Computed values

BaScO2I in C2/c, substitutional Te on the I site, site fraction 1/6 | GGA-PBE | net spin moment of the cell 1 μB | largest spin moment on one atom 0.732 μB
Ga5BAs6 in P3m1, substitutional Ge on the B site, site fraction 1/4 | GGA-PBEsol (remark: doubtful: the moment doesn't fit the electron count, so bands are partly filled on this k-mesh) | net spin moment of the cell 0.555 μB | largest spin moment on one atom 0.054 μB
ordered Sc0.5Ga0.5N in R-3m, substitutional Si on the N site, site fraction 1/14 | GGA-PBEsol (remark: doubtful) | net spin moment of the cell 0.312 μB | largest spin moment on one atom 0.045 μB
CsCNS in Pnma, substitutional Sb on the S site, 25% Sb substitution | r²SCAN | net spin moment of the cell 1 μB
ZnS in Imm2, neutral H in an interstitial position, 32-atom supercell at +0.75% (110) epitaxial strain | GGA-PBEsol | net spin moment of the cell 0.926 μB | largest spin moment on one atom 0.187 μB
HfGe3O8 in Cmmm, substitutional N on the O site (site 1 of 3), 6.25% N substitution | r²SCAN | net spin moment of the cell 1 μB | largest spin moment on one atom 0.652 μB
As, Te substituting for As in a sheet, under +2% of biaxial strain in its plane, 1 in 32 | HSE06+D3(BJ) (remark: doubtful) | net spin moment of the cell 1 μB
Li8ZrO6 in R-3, N substituting for O, 16.7% N | rSCAN | net spin moment of the cell 1 μB | largest spin moment on one atom 0.622 μB
ZnAl2O4 spinel in Fd-3m, Ga substituting for Zn, 12.5% Ga | GGA-PBEsol (remark: doubtful) | net spin moment of the cell 0.407 μB | largest spin moment on one atom 0.030 μB
K2PtF6 in P-3m1, substitutional O on the F site, 16.7% O substitution | GGA-PBE | net spin moment of the cell 1 μB | largest spin moment on one atom 0.691 μB
LiBC in P63/mmc, neutral B vacancy, 54-atom cell | GGA-PBE (remark: doubtful: the moment doesn't fit the electron count, so bands are partly filled on this k-mesh) | net spin moment of the cell 0.555 μB | largest spin moment on one atom 0.086 μB
GeSe, substitutional Al on the Ge site in a sheet, 25% Al substitution | GGA-PBEsol (remark: doubtful) | net spin moment of the cell 0.250 μB | largest spin moment on one atom 0.057 μB